Calculated properties

formula; space group; system; theory; result
La3Sb2Te; P-3m1; -; SG4; mean density of states in a window of roughly ±0.2 eV centred on E_F 0.360 states/eV per atom
Mg4RhAu; P4/mmm; -; SCAN+rVV10; mean density of states in a window of roughly ±0.2 eV centred on E_F 0.256 states/eV per atom
silver antimonide (Ag2Sb); Fm-3m; -; LAK; "mean density of states in a window of roughly ±0.2 eV centred on E_F 0.441 states/eV per atom; ⟨v_F⟩ 8.071 10⁵ m/s"
Ir-Pt-Al compound IrPt2Al3; Cmmm; on the lattice of IrCu2Al3; WC; mean density of states in a window of roughly ±0.2 eV centred on E_F 0.447 states/eV per atom
Ti-Au-Zn compound Ti4AuZn; P4/mmm; -; r2SCAN; "mean density of states in a window of roughly ±0.2 eV centred on E_F 0.614 states/eV per atom; direction-averaged ω_p 3.204 eV; ab-plane unscreened plasma frequency 3.358 eV; free-carrier plasma energy in the c direction 2.871 eV; mean ρ_0 × λ over crystal directions 16.19 10⁻¹⁶ Ω m²; in-plane ρλ product 14.96 10⁻¹⁶ Ω m²"
lithium oxide (LiO8); Cm; -; rev-vdW-DF2; mean density of states in a window of roughly ±0.2 eV centred on E_F 0.308 states/eV per atom
Zr-Au-Cd compound Zr3Au2Cd; P4/mmm; on the lattice of Zr3Au2In; OFR2; mean density of states in a window of roughly ±0.2 eV centred on E_F 1.123 states/eV per atom
Mg-Zn-In compound Mg3Zn2In; P4/mmm; -; rVV10; mean density of states in a window of roughly ±0.2 eV centred on E_F 0.355 states/eV per atom